Formula & Symmetry & Case & Method & Remark & IP [eV] \\
\hline
ordered Sn0.5Ge0.25Si0.25 & P21/m & (010) surface plane, 4.3 Å film, hydrogen-capped & LDA & - & 5.07 \\
Sc2AlNbO7 & Cm & (010) surface plane, 13.3 Å film & LDA & - & 6.37 \\
CsK2AsO4 & I-42m & (100) surface plane, 15.9 Å film & r²SCAN+D3(BJ) & - & 5.46 \\
Rb2TeAt6 & I4/m & (101) surface, 13.5 Å film & HSEsol & - & 6.02 \\
CsZnInP2 & C2/m & (010) surface plane, 8.3 Å film & r2SCAN & - & 3.79 \\
Ag2GeSbS4 & Pmn21 & (110) surface, 10.3 Å film & LDA & - & 5.15 \\
Pt3NiO8 & - & atomically thin sheet & LDA & - & 7.41 \\
SrNiF4 & - & slab model of the (010) surface, about 7 Å thick (on the ordered crystal's own axes), with Cl for the outermost F & r2SCAN & - & 7.35 \\
Sr2CaI6 & - & neutral Sr vacancy (V_Sr) in a sheet, 45-atom cell & r2SCAN & - & 6.75 \\
ordered Cd0.2Zn0.8Se0.2Te0.8 & Imm2 & (100) surface plane, 8.6 Å film & rev-vdW-DF2 & - & 5.35 \\
Cs5F4Cl & C2/m & (100) surface plane, 12.5 Å film & LDA & - & 4.61 \\
Ba2NH & P-3m1 & (11-20) surface, 7.7 Å film & LDA & - & 1.92 \\
ordered PbS0.75Se0.25 & Pmmn & (001) surface plane, 16.8 Å film & HSE06 & - & 4.94 \\
double perovskite Ba2CdTeO6 & - & (110) surface plane, 5.9 Å film & PBEsol & - & 5.70 \\
ordered InAs0.5Sb0.5 & I-42d & (110) surface plane, 6.7 Å film & LDA & - & 4.95 \\
C3NH5Br & - & I-for-Br substitution (I_Br) in a sheet, 16.7% I & TASK & doubtful & 6.80 \\
SiSn & I213 & (110) surface, 10.1 Å film, hydrogen-capped & r2SCAN & - & 4.57 \\
Pd3Zn2O8 & C2/m & (100) surface, 9.4 Å film & PBEsol & - & 6.80 \\
CdZrF6 (cadmium hexafluorozirconate) & Fm-3m & (001) surface plane, 8.4 Å film & r2SCAN & - & 10.35 \\
ordered In0.25Al0.75P0.5As0.5 & Cm & (010) surface plane, 4.0 Å film & HSE06 & - & 6.20 \\
ordered Ga0.8Al0.2As & I-4 & (100) surface plane, 9.0 Å film & PBEsol & - & 4.88 \\
ordered AlP0.5As0.5 & I-42d & (110) surface plane, 5.9 Å film & r2SCAN & - & 5.66 \\
Y2SSeH2 & P-3m1 & (11-20) surface, 3.8 Å film & r²SCAN+rVV10 & - & 5.98 \\
GaAl2AsSb2 & Cm & (010) surface plane, 8.5 Å film & HSEsol & - & 5.35 \\